DFT results

Compound, Space group, System, Theory, Remark, Ionization potential [eV]
Na4HgP2, R-3m, "(11-20) face, 9.9 Å slab", HSE06@PBE, -, 3.9
vacancy-ordered double perovskite Rb2PdBr6, -, "(110) face, 3.6 Å slab", r2SCAN, -, 6.6
FrNa2Bi, -, "(010) slab, about 8 Å thick, orientation given in the ordered crystal's axes, with potassium in place of the outermost sodium", r2SCAN, -, 1.8
HfPt3S8, C2/m, "freestanding sheet, thickness 1 layer", TASK, -, 6.5
LiTlZnSe2, C2/m, "(010) face, 8.3 Å slab", LDA, -, 5.2
GaSe, -, "neutral selenium-on-gallium antisite (SeGa) in a sheet, cell size N_atoms = 36", HSE06, doubtful, 5.8
LaInOSe2, Aem2, "(110) face, 7.9 Å slab", r2SCAN, -, 5.6
Pb5HgTe6, C2/m, "(010) face, 6.8 Å slab", r2SCAN, -, 4.4
Sr2SbSnP, P21/m, "(010) surface, 17.6 Å film", optB88-vdW, -, 4.0
La2LuScO6, P3m1, "(11-20) face, 3.7 Å slab", SOGGA, -, 3.9
Gd2O2Te, I4/mmm, "(101) surface, 11.2 Å film", EV93, -, 2.3
La2ZnCrO6, R-3, "(11-20) surface, 11.1 Å film", r2SCAN, -, 5.1
ordered Mg0.4Cd0.6Se0.4Te0.6, Imm2, "(100) face, 6.7 Å slab", PBEsol, "doubtful: the cells may differ in a second way, such as a distortion that only some of them made, so their differences needn't come from the stated change", 5.4
ordered FrBr0.8I0.2, Immm, "(100) face, 7.9 Å slab", HSEsol, -, 5.8
ordered InP0.5Sb0.5, Cm, "(010) face, 6.6 Å slab", PBEsol, -, 4.9
BaZrF6, Cmme, "(110) face, 12.6 Å slab", HSE03, -, 9.7
SrScAgSeTe2, Cmcm, "(010) face, 14.1 Å slab", vdW-DF3-opt2, -, 3.5
Cu2CdGeS3Se, Cm, "(010) face, 3.9 Å slab", HSE03, -, 6.3
Sb2STe2, -, sheet, HSE06, doubtful, 5.8
Y6CoBr10, P-1, "(010) surface, 8.0 Å film", HSE06, -, 4.2
In3AlAs4, P3m1, "(11-20) surface, 6.3 Å film", HSE06, -, 5.7
InGeO3, P-31m, "(10-10) face, 4.6 Å slab", LDA, -, 5.7
ordered Mg0.2Cd0.8S, I-4m2, "(100) face, 4.1 Å slab", HSE06, -, 6.6
Sn2PtS4Se2, Cm, "freestanding sheet, 2-layer slab", HISS, doubtful, 6.9
BiSb5SeTe8, Cm, "freestanding sheet, thickness 1 layer", r2SCAN+rVV10, doubtful, 5.1
SrN6, Fddd, "(010) face, 5.7 Å slab", PBEsol, -, 5.8
TlInF3, C2/m, "(110) surface, 16.7 Å film", HSEsol, -, 6.3
alpha-cristobalite GeO2, -, "(100) face, 10.0 Å slab", TM, -, 8.2
Ca2MnI6, -, "cobalt incorporated on the manganese sublattice (CoMn) in a sheet, 1/4 substitution", HSE12s, -, 7.3
Ba3NF3, P21/m, "(010) surface, 10.0 Å film", HISS, -, 2.7
Pb3Sn2S4Se, I4mm, "(100) face, 4.2 Å slab", optB88-vdW, -, 4.8
Y2CI2, P-3m1, "freestanding sheet, 2-layer slab", rVV10, -, 5.2